antifluorite K$_2$Te, (001) biaxial strain, ε = -2% | PBEsol | shear modulus (Hill average) 6.98 GPa | Young's modulus (Hill average) 18.30 GPa | energy relative to the unstrained cell 3.358 meV/atom | mean in-plane stress, positive in tension -0.540 GPa | Poisson's ratio (Hill average) 0.310